We ran r²SCAN+rVV10 on Ba6In2OF (Fm-3m) and found that its unscreened plasma energy of the conduction electrons is 2.29 eV, its ħω of the lowest plasmon is 6.65 eV, its −ε′/ε″ (633 nm) is 0.07, its α_s (opaque sample) is 54 %, its visible transmittance T_vis at a film thickness of 10 nm is 42 % and its absorptive part ε_2 of the interband dielectric function averaged from 800 to 2500 nm is 17. We ran DFT (r2SCAN) on NiPdPtZn (I-4m2) and found that its unscreened plasma energy of the conduction electrons is 5.57 eV, its lowest bare plasma energy over all polarisations is 5.28 eV, its −ε′/ε″ (633 nm) is 0.13, its α_s (opaque sample) is 35 %, its visible transmittance T_vis at a film thickness of 10 nm is 17 % and its bandwidth of hyperbolic dispersion is 0.00 eV. We ran DFT (r2SCAN) on MnAu3 (I4/mmm) and found that its unscreened plasma energy of the conduction electrons is 6.05 eV, its −ε′/ε″ (633 nm) is 0.36, its α_s (opaque sample) is 33 %, its visible transmittance T_vis at a film thickness of 10 nm is 26 % and its absorptive part ε_2 of the interband dielectric function averaged from 800 to 2500 nm is 35. When Pd2IrTe4 (C2/m) is calculated with DFT (r2SCAN), the unscreened plasma energy of the conduction electrons is 3.75 eV, the lowest bare plasma energy over all polarisations is 3.27 eV, the ħω of the lowest plasmon is 18.59 eV, the −ε′/ε″ (633 nm) is 0.28, the α_s (opaque sample) is 39 % and the visible transmittance T_vis at a film thickness of 10 nm is 29 %. We ran DFT (r2SCAN) on La2AlSn2 (C2/m) and found that its unscreened plasma energy of the conduction electrons is 1.77 eV, its lowest bare plasma energy over all polarisations is 1.43 eV, its ħω of the lowest plasmon is 12.82 eV, its α_s (opaque sample) is 49 %, its visible transmittance T_vis at a film thickness of 10 nm is 26 % and its bandwidth of hyperbolic dispersion is 0.00 eV. We ran r²SCAN+rVV10 on CaZrSb (I4/mmm) and found that its unscreened plasma energy of the conduction electrons is 3.31 eV, its lowest bare plasma energy over all polarisations is 1.64 eV, its ħω of the lowest plasmon is 15.07 eV, its α_s (opaque sample) is 56 %, its visible transmittance T_vis at a film thickness of 10 nm is 47 % and its bandwidth of hyperbolic dispersion is 0.44 eV. We ran DFT (r2SCAN) on RhGe4P4 (P1) and found that its unscreened plasma energy of the conduction electrons is 3.10 eV, its lowest bare plasma energy over all polarisations is 2.63 eV, its ħω of the lowest plasmon is 18.77 eV, its α_s (opaque sample) is 60 %, its visible transmittance T_vis at a film thickness of 10 nm is 34 % and its bandwidth of hyperbolic dispersion is 0.00 eV. We ran DFT (r2SCAN) on MgRhPt2 (Cmmm) and found that its unscreened plasma energy of the conduction electrons is 7.14 eV, its lowest bare plasma energy over all polarisations is 6.28 eV, its −ε′/ε″ (633 nm) is 0.92, its α_s (opaque sample) is 25 %, its visible transmittance T_vis at a film thickness of 10 nm is 24 % and its bandwidth of hyperbolic dispersion is 0.00 eV.